{"compound": "methylated amorphous SiO2 (a model of SiOCH), with 2.8 Si-CH3 and 1.4 OH per nm²", "system": "reaction O-[C6H15Si]* + Ru(EtCp)2 → O-Ru(EtCp)* + [C6H15Si]EtCp (Ru(EtCp)2 = bis(ethylcyclopentadienyl)ruthenium) at a full inhibitor layer of butyl(dimethylamino)dimethylsilane (bound by SiMe2(nBu)(NMe2) + H* → SiC6H15* + C2H7N; 0.7 per nm²), 1.45 nm² cell, gas at 10 Pa", "method": "transition-state theory on HSE06-D3(BJ)//r2SCAN+rVV10", "remark": "not checked against measurements; a higher saddle may lie on the way; from a constrained structure, not a true saddle; one patch of a glass that a learned potential made; the slab may have a lower form; with estimated vibrations", "log10 of the net turnover frequency in s⁻¹ at 150 °C, neglecting competing reactions": -40.4, "log10 of the net turnover frequency in s⁻¹ at 250 °C, neglecting competing reactions": -32.5, "log10 of the net turnover frequency in s⁻¹ at 350 °C, neglecting competing reactions": -27.4}
{"compound": "amorphous Si3N4 with 4.3×10¹⁴ cm⁻² NH2 and 4.3×10¹⁴ cm⁻² NH", "system": "reaction N-H* + butanal → N-(butanal·H)*, A = 1.16 nm², P = 10 Pa", "method": "transition-state theory on r2SCAN+rVV10", "remark": "this method missed its lab check on sticking probabilities; includes a surface proton's move; its edge-sharing tetrahedra may be unusually reactive; one patch of a glass that a learned potential made; the product can fall back, so it assumes a further step that takes 1 s; the slab has a lower form; with estimated vibrations", "log10 of the net turnover frequency in s⁻¹ at 150 °C, neglecting competing reactions": -13.4, "log10 of the net turnover frequency in s⁻¹ at 250 °C, neglecting competing reactions": -13.7, "log10 of the net turnover frequency in s⁻¹ at 350 °C, neglecting competing reactions": -13.8, "log10 of the net turnover frequency in s⁻¹ at 450 °C, neglecting competing reactions": -13.9}